A sheet of PbI2 (-0.5% biaxial strain in its plane) was studied in WC, where its ionization potential equals 6.28 eV. Within WC, a 2D form of ordered MoS1.5Te0.5 (remark: doubtful) is found to have an ionization potential of 5.95 eV. A 2D form of stannic sulfide (biaxial in-plane strain ε = +2%) was studied in HSE06@PBE, where its ionization potential equals 7.50 eV. A 2D form of AgSb2BiSe6 was studied in revTPSS (remark: doubtful), where its ionization potential equals 5.50 eV.